Calculated properties

tetragonal TaTi2Mo5 (I4/mmm)
functional: PET-OMAD-S (machine-learned potential)
remark: without LO-TO splitting
top optical phonon: 286 cm-1

tetragonal TaRu3Ge2 (P4/mmm), +0.8% axial strain in the [001] direction
functional: DFT (r2SCAN)
remark: without LO-TO splitting
top optical phonon: 252 cm-1

MgSn2S2Se (Immm), on the lattice of MgPb2S2Se
functional: DFT-PBEsol
remark: without LO-TO splitting
top optical phonon: 195 cm-1

Cs3In2I5 (C2/m)
functional: DFT-PBEsol
remark: without LO-TO splitting
top optical phonon: 79 cm-1